Calculated properties

Formula, Space group, Case, Functional, Cubic anharmonicity of the forces at classical thermal amplitudes as a percentage of the harmonic term, 100 × τ_4ph⁻¹/τ_total⁻¹ for heat-carrying modes, Percentage of lattice thermal conductivity from wave-like tunnelling
ThCu2P2, P-3m1, at 600 K, r2SCAN meta-GGA, 26, 44, 4
LaZnPO, P4/nmm, at 300 K, r2SCAN meta-GGA, 17, 7, 2